amine-functionalized monoclinic HfO$_2$(001) bearing 3.8 bridging NH$_2$ and 3.8 bridging OH groups per square nanometer, surface Hf atom (bonded to 6 O and N, and to F of the adsorbate; 1.4 Å below the adsorbate-free surface's top heavy atom) beside reacted XeF2 (split into Xe (with no bond to the surface) and 2 × F (on Hf)), adsorbate coverage of 0.95 per nm² by r²SCAN ΔSCF on r²SCAN+rVV10 geometries (remark: its lab check passed, but had no case like this; the surface is metastable, as it has a lower form; its calibration, in a metal, may not carry over; other products may be lower; less sure for a transition metal in a compound) → Hf 4f7/2 BE (vs. E$_{vac}$ of the adsorbate-free surface, one-point calibration to experiment) 21.02 eV